Calculated properties

NH2/NH-terminated a-Si3N4 (4.3 NH2 nm⁻², 4.3 NH nm⁻²), C atom (bonded to H, 2 C and Zr; one of 5 alike) of intact adsorbed ZrCp(NMe2)3, adsorbate coverage of 0.86 per nm² by HSE06 ΔSCF on r2SCAN+rVV10 geometries (remark: not checked against measurements; one small patch, and a learned potential made the glass; the surface is metastable, as it has a lower form; partly dissociated, with a bond stretched by over 18%; a bond of the surface opens) -> ΔBE(C 1s) vs. gas-phase ZrCp(NMe2)3 C bonded to H, 2 C and Zr -0.28 eV